Calculated properties

low-density a-InGaZnO4 (ρ = 5.53 g/cm³), Zn atom (bonded to 4 O; 3.84 Å from the defect) at an O vacancy (charge +2; the missing O was bonded to 1 In and 3 Zn; nearest metals Zn at 2.1 Å, In at 2.2 Å, Zn at 2.7 Å, Zn at 2.8 Å and Ga at 3.3 Å)
functional: DFT-r2SCAN
remark: such values missed their lab check; a learned potential made the glass
C_Q (e²qQ/h) of ⁶⁷Zn: -16.0 MHz
quadrupolar asymmetry parameter ηQ: 0.61